Calculated properties

We ran RPBE on AgInO (P4/mmm, #123) and found that its D(E) averaged from about 0.2 eV below to about 0.2 eV above E$_{F}$ is 0.168 states/eV per atom, its ⟨v$_{F}$⟩ is 6.903 10⁵ m/s, its C11 is 69.87 GPa, its C12 is 53.45 GPa, its C13 is 33.10 GPa and its C33 is 168.5 GPa.
We ran PET-OMat-S (machine-learned potential) on SrFe2PbO6 (P4/mmm) and found that its mean atomic volume is 12 Å³ per atom.
We ran GGA-PBEsol on lead zirconate titanate 50/50 (Amm2, #38) and found that its cell parameter a is 4.021 angstrom, its unit cell dimension b is 8.008 angstrom, its lattice constant c is 8.368 angstrom, its crystal density is 8.006 g/cc and its avg. NN distance r$_{NN}$ is 2.039 angstrom.
When ordered InP$_{0.5}$As$_{0.5}$ (P3m1, #156) is calculated with HSE03, the calculated E$_{g}$ is 0.5 eV.